Simulation summary

[Ag(C₃H₃N₂)₂]⁻(aq) (linear, singlet, ligand bound by 2 ring N; ligand, in any protonation state: imidazole) was studied in B3LYP-D4/C-PCM with 12 explicit outer waters, where its mean bond length from Ag to the ligand's ring N equals 2.080 Å, its number of hydrogen bonds donated to the outer waters equals 0.00 and its number of hydrogen bonds accepted from the outer waters equals 4.